Computed values

AgGa<sub>2</sub>Cl<sub>8</sub> (C2/m) / r2SCAN+rVV10 (remark: the magnetic order is undecided) / net moment 0.00 μB/atom
CrMn (Pm-3m) / PBE / net moment 0.20 μB/atom
LaAlF6 (R-3m) / r2SCAN / net moment 0.00 μB/atom
Eu2Cu6P5 (I4/mmm) / r2SCAN / net moment 1.05 μB/atom
Mn<sub>2</sub>CrF<sub>6</sub> (P2<sub>1</sub>) / r2SCAN+rVV10 / net moment 0.00 μB/atom
OsGa<sub>2</sub> (Fddd) / PBE / net moment 0.00 μB/atom
LuInGa<sub>2</sub>O<sub>6</sub> (P-3m1) / HSE06 / net moment 0.00 μB/atom
Li<sub>9</sub>Si<sub>2</sub>B<sub>2</sub> (P-3m1) / PBE / net moment 0.00 μB/atom
Ca<sub>2</sub>ZnAl<sub>3</sub> (R-3m) / r2SCAN / net moment 0.00 μB/atom
CoMnSe<sub>3</sub> (R3c) / r2SCAN / net moment 0.80 μB/atom
Ra2GaNbO6 (Fm-3m) / r2SCANh / net moment 0.00 μB/atom
(C<sub>4</sub>H<sub>7</sub>N)<sub>2</sub>(Br<sub>2</sub>) (C2/m) / r2SCAN+D4 / net moment 0.00 μB/atom
Na<sub>2</sub>Pd<sub>3</sub>H<sub>9</sub> (P-3m1) / r2SCAN / net moment 0.00 μB/atom
Al<sub>3</sub>VO<sub>6</sub> (Pc) / PBE / net moment 0.20 μB/atom
LuFe4Sn (F-43m) / r2SCAN / net moment 1.78 μB/atom
CrVO3F (Amm2) / r2SCAN+U / net moment 0.67 μB/atom
Na<sub>2</sub>RuIrO<sub>6</sub> (P2<sub>1</sub>/c) / r2SCAN+rVV10 / net moment 0.01 μB/atom
RbAuUSe3 (Cmcm) / r2SCAN+rVV10 (remark: the magnetic order is undecided) / net moment 0.33 μB/atom
Y<sub>2</sub>Fe<sub>9</sub>Al<sub>8</sub> (R-3m) / r2SCAN / net moment 0.95 μB/atom
Ba<sub>3</sub>La<sub>2</sub>Ge<sub>3</sub> (P6<sub>3</sub>/mcm) / r2SCAN / net moment 0.00 μB/atom
IrTe2Br (Cmcm) / optB86b-vdW / net moment 0.00 μB/atom
TcSi (P213) / r2SCAN / net moment 0.00 μB/atom
Mn<sub>5</sub>Sb<sub>2</sub>F<sub>30</sub> (P-1) / r2SCAN+U / net moment 0.00 μB/atom
GdYN<sub>2</sub> (R-3m) / r2SCAN (remark: the magnetic order is undecided) / net moment 1.75 μB/atom